* amorphous SiO2 with 4.1 OH per nm², band of the rock of CH3 bonded to N (mixed with the antisymmetric N-C stretch of CH3 bonded to N; the 4th highest in wavenumber of 6 such; one mode per cell) at the reacting site after the step O-H* + SiMe2(NMe2)2 → O-SiMe(NMe2)2* + CH4, 1.5 nm² cell: r2SCAN+rVV10 (remark: one small patch, and a learned potential made the glass; the product may have lower forms) relative contribution of the named vibration to the band 64 %
* pristine Si(001)(2×1), band of the scissor of SiH2 bonded to Si (mixed with the scissor of SiH2 bonded to two Si; one mode per cell) at the reacting site after the step Si2H6(g) → Si2H5* + H* (at the two atoms of one dimer (bare Si and bare Si)), 2.4 nm² surface cell: r2SCAN+rVV10 (remark: the product may have lower forms) relative contribution of the named vibration to the band 70 %